First-principles data

[r²SCAN] Pb2CoMn3V2 (R3m): computed band gap = 0.00 eV
[HSE06] K2TeCl4I2 (I4/m): computed band gap = 2.77 eV
[DSH] C4H11NO2Se (Pmn21), on the lattice of C4H11NO2S: computed band gap = 8.20 eV
[HSE06] tin dioxide (C2/m): computed band gap = 3.02 eV; vs experiment: SnO2 (phase not stated): band gap 3.5 eV (approximate value, undoped n-type)
[RS-DDH] GaInCl6 (C2), cell parameters taken from InAlCl6: computed band gap = 6.33 eV
[WC] Li2SiS2Se (Imm2): computed band gap = 1.94 eV
[r²SCAN] ScWRu (Imma), on the lattice of ScWFe: computed band gap = 0.00 eV
[HSE06] MoMgN2 (P63/mmc), +1% uniaxial strain parallel to [11-20]: computed band gap = 1.16 eV